We ran HISS on a-InGaZnO4:H_i (Δμ = 0 relative to ½H2, EF = CBM, sample 1 with 168 atoms) (remark: a learned potential made the glass; not checked against measurements; includes a lasting rearrangement of the glass) and found that its formation energy at the most stable site (charge -1, as a hydroxyl beside two trapped electrons) is -0.35 eV.